Calculated properties

AgTe<sub>2</sub>Se in #139 / PBE (remark: doubtful: it includes the strain energy of another functional's geometry) / formation energy referenced to the Im-3m phases of AgTe<sub>3</sub> and AgSe<sub>3</sub>: -20.85 meV atom⁻¹
AgTeSe<sub>2</sub> in #139 / PBE (remark: doubtful: it includes the strain energy of another functional's geometry) / formation energy referenced to the Im-3m phases of AgTe<sub>3</sub> and AgSe<sub>3</sub>: -21.26 meV atom⁻¹